Calculated properties

Calculations on SrLaAu₂P₂ (space group P3̄m1, #164) (uniaxial strain ε = -2.4% along [112̄0]) with r²SCAN+rVV10+SOC yield a DOS near EF (about ±0.2 eV) of 0.327 states/eV per atom, a total energy per atom referenced to zero strain of 5.927 meV atom⁻¹ and a uniaxial stress σ (positive in tension) of -3.547 GPa.
With DFT-PBEsol, we obtain for AgMn₂InTe₄ (space group I4̄2m, #121) (under biaxial strain of +0.75% in the (001) plane) a V/N of 31 A^3/atom.
Calculations on Ca₃Cu₂ (space group Immm, #71) with DFT-HSE06 yield a DOS near EF (about ±0.2 eV) of 0.637 states/eV per atom.
With DFT-PBEsol, we obtain for Y₂TeSeF₂ (space group C2/m, #12) (+1% biaxial strain in (010), no Poisson relaxation) a total energy per atom referenced to zero strain of 2.206 meV atom⁻¹ and a mean in-plane normal stress in the tension-positive convention of 1.558 GPa.
With DFT-HSE06, we obtain for ordered AgSn₀.₅Ge₀.₅Br₃ (space group R3, #146) (uniaxial strain ε = -1.5% along [0001]) a computed direct gap Eg,dir of 3.687 eV, a total energy per atom referenced to zero strain of 0.233 meV atom⁻¹ and a uniaxial stress σ (positive in tension) of -0.160 GPa.
Calculations on Zr₄Cr (space group R3̄m, #166) with DFT-HSE06 yield a lowest ω_opt(Γ) (< 0 if imaginary) of 113.6 cm-1.
Calculations on WRh₄ (space group I4/m, #87) with DFT-PBEsol yield a DOS near EF (about ±0.2 eV) of 1.170 states/eV per atom, a Voigt–Reuss–Hill shear modulus of 156.0 GPa, an E_Hill of 400.4 GPa, a second-order elastic constant C11 of 494.7 GPa, a second-order elastic constant C12 of 186.3 GPa and a second-order elastic constant C13 of 239.7 GPa.
Calculations on hexagonal gadolinium oxide with DFT-HSE06 yield a formation energy from the elements of -3.5 eV per atom. In experiments on Gd2O3 (Ia-3), the formation enthalpy is -1819.6 kJ/mol, or -3.7718 eV/atom (298.15 K).